Computed values

compound	case	method	remark	result
hydroxylated monoclinic HfO2(-111), with 2.3 terminal OH and 2.3 bridging OH per nm²	N atom (in C4H13N2OSn; bonded to 2 C and Sn, and to Hf of the surface) of the adsorbed product of the step O-Sn(NMe2)3* + H2O → O-Sn(NMe2)2(OH)* + HNMe2 (earlier: Sn(NMe2)4 binds at O-H and loses NMe2 as HNMe2), coverage 0.76 per nm²	r2SCAN+rVV10	the product may have lower forms	shortest N–C bond 1.47 Å; longest N-C bond distance 1.49 Å; d_N-Sn 2.12 Å; N(adsorbate)-Hf(surface) bond distance 2.49 Å; height relative to the topmost heavy atom of the surface before adsorption 0.7 Å
0.5 ML O(3-fold hollow)/Mo(110)-(2×1)	N atom (in C6H14N; bonded to 2 C, and to 2 Mo of the surface) of the adsorbed product of the step SiH3(NiPr2) → SiH3* + NiPr2*, coverage = 0.89/nm2	r2SCAN+rVV10	the product may have lower forms	shortest N–C bond 1.49 Å; longest N-C bond distance 1.50 Å; minimum N–Mo bond distance to the substrate 2.21 Å; maximum N–Mo bond distance to the substrate 2.28 Å; height relative to the topmost heavy atom of the surface before adsorption 0.9 Å
bare Ir(111) slab	N atom (bonded to 2 C and Hf, and to Ir of the surface; one of 2 alike) of intact adsorbed Hf(NEtMe)4, coverage = 0.63/nm2	r2SCAN+rVV10	-	shortest N–C bond 1.47 Å; longest N-C bond distance 1.48 Å; d_N-Hf 2.36 Å; N(adsorbate)-Ir(surface) bond distance 2.13 Å; height relative to the topmost heavy atom of the surface before adsorption 2.3 Å
fluorinated wurtzite ZnO(10-10), with 11.9 F per nm²	N atom (bonded to 2 C and Si) of intact adsorbed SiMe2(NMe2)2, coverage 0.75 per nm²	r2SCAN+rVV10	the surface is metastable, as it has a lower form; a bond of the surface opens	shortest N–C bond 1.47 Å; longest N-C bond distance 1.48 Å; d_N-Si 1.77 Å; height relative to the topmost heavy atom of the surface before adsorption 1.4 Å